DFT results

* lanthanum yttrium oxide (space group Ibca), neutral Y vacancy, 8e (0, 0.25, 0.28), Y-rich environment: DFT-r2SCAN defect formation energy 12.7 eV
* Ba<sub>2</sub>CrO<sub>4</sub> (space group Pnma), neutral O vacancy, 8d (0.19, 0.0, 0.65), O-rich chemical potentials: r2SCAN+U defect formation energy 5.2 eV